Calculated properties

Formula & Space group & Method & Volume per atom [Å³ per atom] \\
\hline
hexagonal Ba$_{2}$CaBr$_{6}$ & P$\bar{6}$2m & r2SCAN+rVV10 & 30.7 \\
trigonal LiLaPo$_{2}$ & P$\bar{3}$m1 & r2SCAN+rVV10 & 33.6 \\
LuMgPd2 & P4/mmm & r²SCAN & 17.9 \\
InOI & Pca21 & vdW-DF3-opt2 & 27.7 \\
orthorhombic Mg$_{2}$GeTe$_{4}$ & Pnma & r²SCAN & 30.8 \\
orthorhombic Nd$_{3}$Th$_{2}$C$_{4}$ & Immm & r²SCAN & 21.4 \\
PbSn2 & I41/amd & r²SCAN & 37.5 \\
orthorhombic NaYTiO$_{4}$ & Pnma & r²SCAN & 11.6 \\
rhombohedral K$_{2}$Pd$_{3}$Te$_{4}$ & R$\bar{3}$m & r2SCAN+rVV10 & 31.3 \\
hexagonal Hf$_{5}$NiSb$_{3}$ & P6$_{3}$/mcm & r2SCAN+rVV10 & 19.7 \\
cubic TiOsS & F$\bar{4}$3m & r²SCAN & 16.0 \\
orthorhombic YSnGe & Cmcm & r²SCAN & 23.9 \\
tetragonal Ca$_{2}$Mg$_{2}$Pd & I4/mmm & r²SCAN & 25.4 \\
ThCuSn & P-6m2 & r²SCAN & 23.8 \\
CsGeBrCl2 & P31 & r2SCAN+rVV10 & 32.3 \\
PtCu4Al2 & R-3m & r²SCAN & 12.8 \\